Simulation summary

HSE06 + SOC predicts that holes in Hf2Y2O5S2 (space group I4/mmm, No. 139) has a peak relaxation-time-normalized power factor at 300 K of 6.6 ×10¹⁰ W/(m K² s), a peak relaxation-time-normalized power factor at 600 K of 16 ×10¹⁰ W/(m K² s) and a peak relaxation-time-normalized power factor at 900 K of 24 ×10¹⁰ W/(m K² s).

r2SCAN gives RuBa2O2Se2 (space group C2/m, No. 12) (calculated at 600 K) a frequency ω at which the normalized cumulative κ_L reaches 50% of 50 cm-1 and a frequency ω at which the normalized cumulative κ_L reaches 90% of 168 cm-1.